First-principles data

[hybrid DFT (HSE06)] 4H-SiC [P63mc], Mo on Si's site, 4H polytype, quasi-cubic (k) Si site, charge +1, 1 unpaired electron (remark: rough, as its electronic state depends on the k-points): distance between Mo and its nearest C neighbour = 1.97 Å, Mo–C distance (2nd to 3rd nearest C atoms) = 1.98 Å, Mo–C distance (4th nearest C atom) = 2.01 Å